First-principles data

monoclinic Ga2Ge (No. 12); PET-OMAD-S (machine-learned potential); lowest optical phonon at the zone centre (negative if imaginary) 30.08 cm⁻¹
cubic CsVN2 (No. 227); r²SCAN; lowest optical phonon at the zone centre (negative if imaginary) 91.60 cm⁻¹
MnFe2Al3 (P4/mmm); SOGGA; lowest optical phonon at the zone centre (negative if imaginary) 177.6 cm⁻¹
tetragonal Rb2PBr5 (No. 107); PBEsol+D3(BJ); lowest optical phonon at the zone centre (negative if imaginary) 22.08 cm⁻¹